Calculated properties

Sc4Ru5In in P4/mmm; DFT-r2SCAN; interband ε2 at 0.5 eV 69; interband ε2 at 0.75 eV 33; interband ε2 at 1 eV 15; interband ε2 at 1.25 eV 9.2; interband ε2 at 1.5 eV 8.8; interband ε2 at 2 eV 8.2
CdZnSe2 in Pnma; r2SCAN+rVV10; b-axis electron effective mass 0.11 m₀; conduction-band effective mass along c 0.12 m₀; conduction-band effective mass along a 0.12 m₀
TbMgCo4 in F-43m; DFT-r2SCAN; Tb 5d orbital occupancy per atom 2.9; EF-referenced center of mass of the occupied Tb 5d partial DOS -2.64 eV; Co 3d orbital occupancy per atom 7.8; EF-referenced center of mass of the occupied Co 3d partial DOS -2.54 eV
Na2BeCl4 in Pnma; DFT-r2SCAN; CBM effective mass 0.46 m₀
Ho4IrIn in F-43m; DFT-r2SCAN; bare plasma frequency ωpl 1.27 eV; Fermi velocity vF (rms) 1.62 ×10⁵ m/s; ρ·λ 55.2 ×10⁻¹⁶ Ω m²
Sr4Pt2Bi5 in P2/m; r2SCAN+rVV10; L* (CIELAB colour) 74; CIE 1976 a* coordinate 1; color parameter b* -2; chroma in the CIE L*a*b* colour space 2
Ca2CuO2Cl in R-3m; DFT-r2SCAN; Cu 3d orbital occupancy per atom 9.6; barycentre of the filled part of the Cu 3d band referenced to the valence band edge Ev -0.98 eV; O 2p orbital occupancy per atom 5.3; barycentre of the filled part of the O 2p band referenced to the valence band edge Ev -2.82 eV; Cl 3p orbital occupancy per atom 5.8; barycentre of the filled part of the Cl 3p band referenced to the valence band edge Ev -4.08 eV
Mn3O5(OH) in Cm; r2SCAN+U; CBM effective mass 3.00 m₀
Mg7Pd2In2 in Immm; DFT-r2SCAN; λ_dip (reflectance) 670 nm; reflectance at the dip 61 %
Mn2SiB2 in Cmmm; DFT-r2SCAN; minimum B–B interatomic distance 1.75 Å; shortest Si–B distance 2.11 Å; shortest Mn–B distance 2.21 Å
Y3Au4Al4 in Immm; DFT-r2SCAN; shortest Au–Al distance 2.62 Å; shortest Y–Au distance 3.01 Å
FeThBr6 in C2/c; r2SCAN+U+rVV10 shifted to the HSE06 gap; long-wavelength refractive index 1.95; electronic dielectric constant 3.79; refractive index at 589 nm 2.00; birefringence in the long-wavelength limit 0.045; birefringence at a wavelength of 589 nm 0.053; Abbe number 24
SrCa2SnTe4 in P2/m; GW (G0W0 from r2SCAN); calculated Eg 2.65 eV
BaAg2BiS4 in I-42m; r2SCAN+rVV10; absorption cross section per particle volume (C_abs/V) for a small sphere immersed in water, 400 to 700 nm 8.7 μm²/μm³; absorption cross section per particle volume (C_abs/V) for a small sphere immersed in water, 700 to 1350 nm 7.4 μm²/μm³
ScMnFeC2 in I-4m2; DFT-r2SCAN; cell volume per atom 10.2 Å3/atom
K2UCl5 in Pnma; r2SCAN+U; hole eff. mass (b direction) 35 m₀
PdAu3In3Sn3 in P3m1; DFT-r2SCAN; cell volume per atom 22.9 Å3/atom
Ir(SH)Se in P3m1; r2SCAN+rVV10 shifted to the HSE06 gap; calculated offset of the absorption onset above the band gap 0.27 eV; direct absorption edge (α = 10 μm⁻¹) 2.80 eV; α at 589 nm (direct transitions only) 0.00 per μm; ideal solar cell efficiency for a 0.5 μm thick absorber with direct absorption only 8.9 %
FrLiWO4 in I-4; r2SCAN+U shifted to the HSE06 gap; long-wavelength refractive index 1.67; electronic dielectric constant 2.80; refractive index at 589 nm 1.70; birefringence in the long-wavelength limit 0.001; birefringence at a wavelength of 589 nm 0.002; Abbe number 44
La4Br5Cl in C2/m; r2SCAN+rVV10; Cl 3p orbital occupancy per atom 4.9; EF-referenced center of mass of the occupied Cl 3p partial DOS -7.74 eV
NiPtGa in Pnma; DFT-r2SCAN; absorption cross section per particle volume (C_abs/V) for a small sphere immersed in water, 400 to 700 nm 18 μm²/μm³; absorption cross section per particle volume (C_abs/V) for a small sphere immersed in water, 700 to 1350 nm 4.0 μm²/μm³
FeRh3Ir12 in P4/mmm; DFT-r2SCAN; Fermi-level density of states 0.90 per eV per atom
Na2LiPt2O6 in C2/m; DFT-r2SCAN; calculated band gap including spin-orbit coupling 0.00 eV
SrCa8Bi6 in R-3; r2SCAN+rVV10; CBM effective mass 0.71 m₀
CaMgCu2 in Pnma; DFT-r2SCAN; L* (CIELAB colour) 90; CIE 1976 a* coordinate 0.00; color parameter b* 9; chroma in the CIE L*a*b* colour space 9
ZnFeGe2O6 in C2/c; r2SCAN+U; elastic tensor component C44 66.2 GPa; elastic tensor component C55 44.9 GPa; elastic tensor component C66 39.8 GPa; elastic tensor component C15 37.7 GPa; elastic tensor component C25 35.1 GPa; elastic tensor component C35 24.7 GPa
La2AgGaSe5 in Cmc2_1; r2SCAN+rVV10; compression modulus 61 GPa
LiGaBr3 in P2_1/m; r2SCAN+rVV10; mean Li Bader volume 4.0 Å³; mean Ga Bader volume 15.3 Å³; mean Br Bader volume 37.1 Å³
GeI2 in P6_3mc; r2SCAN+rVV10; mean Ge Bader volume 19.2 Å³; mean I Bader volume 43.7 Å³
La2Ir3Ge in R-3m; DFT-r2SCAN; interband ε2 at 0.5 eV 80; interband ε2 at 0.75 eV 54; interband ε2 at 1 eV 34; interband ε2 at 1.25 eV 29; interband ε2 at 1.5 eV 29; interband ε2 at 2 eV 22
Cu4BiP10 in R3m; DFT-r2SCAN; bare plasma frequency ωpl 2.56 eV; Fermi velocity vF (rms) 4.82 ×10⁵ m/s; ρ·λ 37.3 ×10⁻¹⁶ Ω m²; smallest principal plasma frequency 2.00 eV; largest principal plasma frequency 2.80 eV; ρλ product along the best axis 30.5 ×10⁻¹⁶ Ω m²
RaMn(PO4)F2 in P2_1/c; r2SCAN+U; EFG Vzz (Ra) 22.1 ×10²¹ V/m²; asymmetry parameter of the electric field gradient at Ra 0.96; EFG Vzz (P) -2.27 ×10²¹ V/m²; asymmetry parameter of the electric field gradient at P 0.46